Crystal	Symmetry	System	Method	Length of the most stretched Ti–B bond at 12.5% tensile strain [Å]	Length of the most stretched Ti–B bond at 15% tensile strain [Å]	Length of the most stretched Ti–B bond at 17.5% tensile strain [Å]	Length of the most stretched Ti–B bond at 20% tensile strain [Å]	Length of the most stretched Ti–B bond at 22.5% tensile strain [Å]	Length of the most stretched Ti–B bond at 25% tensile strain [Å]
TiB2	P6/mmm	AlB2-type structure, in tension along [0001], other stresses relaxed	r2SCAN	2.503	2.530	2.558	2.587	2.615	2.645